We ran r2SCAN+rVV10 on Rh2InP2 (space group I4/mmm) and found that its bulk modulus is 68 GPa.
When the (101) face of LiY2Ru (space group #127) is calculated with r²SCAN, the adsorption energy of whole CH4 in r2SCAN is -0.07 eV.
When Ca9B6N11 (space group #99) (no spin) is calculated with r²SCAN, the volume is 14 Å³/atom.
When Pd3Cu2Au4Sn (space group #65) is calculated with r2SCAN+rVV10, the magnetic moment is 0.0 μB/atom.
We ran r²SCAN on Ga3AsS3 (space group #31) and found that its binding energy of a hydrogen-like acceptor is 99.8 meV, its orbital radius of a hydrogen-like acceptor is 6.8 Å, its binding energy of a hydrogen-like donor is 33.2 meV, its orbital radius of a hydrogen-like donor is 21.9 Å and its static permittivity that screens a point charge is 9.9.
We ran RPA, on RPBE's structures on the (001) face of Ca6Au5 (space group #71) (remark: relaxed again to a volume 8% larger than its try's) and found that its adsorption energy of CO in the RPA is -0.58 eV.
When YSiBO5 (space group #14) is calculated with r²SCAN, the bulk modulus is 157 GPa.
When the (110) face of Pd2GaSn3 (space group #122) is calculated with r²SCAN, the surface energy is 0.7 J/m2.
When Gd4Au2O9 (space group Pbcn) is calculated with r²SCAN, the magnetic moment is 0.0 μB/atom.
When ScZn3As3 (space group #186) is calculated with r²SCAN, the magnetic moment is 0.0 μB/atom.
We ran HSE06 on BiIn7Ga16N24 (space group Pm) and found that its density is 6.70 g/cm³.
When Cs3YI6 (space group #14) is calculated with PBEsol, at the ground state's structure, the estimated depth of Ce³⁺'s 5d level below the conduction band is 1.01 eV.